TPSS predicts that half-Heusler ZnNiSb has a near-Fermi-level density of states (DOS, window half-width ≈ 0.4 eV) of 0.359 states/eV per atom. GGA-PBE gives a palladium-for-cobalt substitution in C15 Co₂Ta (1 in every 16 substituted) a near-Fermi-level density of states (DOS, window half-width ≈ 0.4 eV) of 1.427 states/eV per atom, a spin polarization ratio near the Fermi energy of -12.18 %, a net magnetic moment of the simulation cell (spin only) of 4.543 μ_B and a largest atomic spin magnetic moment of 0.364 μ_B. GGA-PBEsol gives a neutral nickel interstitial in millerite (NiS) (30-atom simulation cell) a near-Fermi-level density of states (DOS, window half-width ≈ 0.4 eV) of 0.523 states/eV per atom. optB86b-vdW predicts that a lead-for-tin substitution (site 1 of 2) in Sn₂CuAg₅ (space group Pm, monoclinic) (25% Pb doping) has a near-Fermi-level density of states (DOS, window half-width ≈ 0.4 eV) of 0.265 states/eV per atom. LDA gives a magnesium-for-gold substitution in BeAuSb (space group Cmc2₁, orthorhombic) (1 in every 8 substituted) a near-Fermi-level density of states (DOS, window half-width ≈ 0.4 eV) of 0.199 states/eV per atom. r²SCAN+rVV10 gives an oxygen-for-nitrogen substitution in zinc-blende MnN (1 in every 16 substituted) a near-Fermi-level density of states (DOS, window half-width ≈ 0.4 eV) of 0.719 states/eV per atom, a spin polarization ratio near the Fermi energy of -40.31 %, a net magnetic moment of the simulation cell (spin only) of 23.55 μ_B and a largest atomic spin magnetic moment of 3.018 μ_B. optB86b-vdW predicts that CaCu5-type Cu₅La (space group P6/mmm, hexagonal) has a near-Fermi-level density of states (DOS, window half-width ≈ 0.4 eV) of 0.624 states/eV per atom. revPBE gives Rh₃Pt₅ (space group I4/mmm, tetragonal) (remark: doubtful: the average over energy may be far from the value at the Fermi level itself, and can even change the other way) a near-Fermi-level density of states (DOS, window half-width ≈ 0.4 eV) of 1.570 states/eV per atom. GGA-PBEsol gives a two-dimensional structure of Ta₃Se₅S (remark: doubtful) a near-Fermi-level density of states (DOS, window half-width ≈ 0.4 eV) of 0.635 states/eV per atom. GGA-PBE gives a neutral carbon monovacancy (site 3 of 3) in WZr₄C₅ (space group R3̄m, rhombohedral) (30-atom simulation cell) a near-Fermi-level density of states (DOS, window half-width ≈ 0.4 eV) of 0.216 states/eV per atom. PBE+D3(BJ) predicts that a neutral selenium interstitial in Hf₃Se₅Te (space group P3m1, trigonal) (36-atom simulation cell) has a near-Fermi-level density of states (DOS, window half-width ≈ 0.4 eV) of 0.240 states/eV per atom. PBE+D3(BJ) predicts that GaTl₃Au₂ (space group Fmm2, orthorhombic) has a near-Fermi-level density of states (DOS, window half-width ≈ 0.4 eV) of 0.416 states/eV per atom. LDA gives a two-dimensional structure of Bi₃Se₄ a near-Fermi-level density of states (DOS, window half-width ≈ 0.4 eV) of 0.319 states/eV per atom. GGA-PBE predicts that Zr6GaTe2 (space group P-62m) (remark: doubtful) has a near-Fermi-level density of states (DOS, window half-width ≈ 0.4 eV) of 0.708 states/eV per atom. GGA-PBEsol predicts that a sheet of CrNbS4 has a near-Fermi-level density of states (DOS, window half-width ≈ 0.4 eV) of 0.474 states/eV per atom, a spin polarization ratio near the Fermi energy of 21.79 % and a largest atomic spin magnetic moment of 2.108 μ_B. WC gives I substituting for Se in PdSe2 (space group Pa-3) (1 in 16) a near-Fermi-level density of states (DOS, window half-width ≈ 0.4 eV) of 0.581 states/eV per atom. GGA-PBE gives AlGd₃C (space group Pm3̄m, cubic) a near-Fermi-level density of states (DOS, window half-width ≈ 0.4 eV) of 0.553 states/eV per atom, a spin polarization ratio near the Fermi energy of -14.23 % and a largest atomic spin magnetic moment of 6.821 μ_B. LDA predicts that AlTi₂N (space group P6₃/mmc, hexagonal) has a near-Fermi-level density of states (DOS, window half-width ≈ 0.4 eV) of 0.428 states/eV per atom. LDA predicts that an antimony-for-tin substitution in ordered Sn₀.₅Ge₀.₅ (space group R3̄m, rhombohedral) (1 in every 14 substituted) has a near-Fermi-level density of states (DOS, window half-width ≈ 0.4 eV) of 0.196 states/eV per atom. revPBE gives TaN (space group P6̄m2, hexagonal) (ε_biaxial = -2.4%, strain plane (0001)) a near-Fermi-level density of states (DOS, window half-width ≈ 0.4 eV) of 0.047 states/eV per atom. revPBE gives a germanium-for-silicon substitution (next to 2 Mo, 5 Si and 3 W) in ordered W₀.₅Mo₀.₅Si₂ (space group P2₁/m, monoclinic) (1 in every 16 substituted) a near-Fermi-level density of states (DOS, window half-width ≈ 0.4 eV) of 0.126 states/eV per atom. r²SCAN+D3(BJ) predicts that a niobium-for-tungsten substitution (site 3 of 3) in W₃TaS₈ (space group Pmm2, orthorhombic) (1 in every 6 substituted) has a near-Fermi-level density of states (DOS, window half-width ≈ 0.4 eV) of 0.341 states/eV per atom. GGA-PBE gives Ti₂CaO₄ (space group Cmcm, orthorhombic) a near-Fermi-level density of states (DOS, window half-width ≈ 0.4 eV) of 0.415 states/eV per atom. GGA-PBE predicts that a neutral carbon monovacancy in Zr₂Hf₂CN₃ (space group R3̄m, rhombohedral) (32-atom simulation cell) has a near-Fermi-level density of states (DOS, window half-width ≈ 0.4 eV) of 0.302 states/eV per atom.